First-principles data

4H-SiC (space group P63mc), Mg on Si's site, 4H polytype, charge 0, spin 1, on the quasi-cubic site of Si, about Cs symmetry, nucleus: C with 4 Si at 1.88 to 1.90 Å, 5.47 Å from the atom with the most spin, mean of 2 alike / hybrid DFT (HSE06) / smallest-magnitude principal value of the ¹³C hyperfine tensor: 0.01 MHz / ¹³C hyperfine tensor eigenvalue with the second-largest absolute value: -0.28 MHz / ¹³C hyperfine principal value A_zz (largest in magnitude): 13.4 MHz / core polarisation term of the ¹³C isotropic HFCC: -5.23 MHz
C (space group Fd-3m), vacancy of C next to a vacancy of C, charge 0, spin 1, about C2 symmetry, nucleus: C with 4 C at 1.54 to 1.57 Å, 3.86 Å from the atom with the most spin, mean of 2 alike / hybrid DFT (HSE06) (remark: the ground state is unsure; may be spin-contaminated) / smallest-magnitude principal value of the ¹³C hyperfine tensor: 10.5 MHz / ¹³C hyperfine tensor eigenvalue with the second-largest absolute value: 10.7 MHz / ¹³C hyperfine principal value A_zz (largest in magnitude): 16.5 MHz / core polarisation term of the ¹³C isotropic HFCC: -1.73 MHz